Calculated properties

* orthorhombic MgNiSn2 [Cmmm]: MACE-MPA-0 (machine-learned potential) volume 21.7 Å³/atom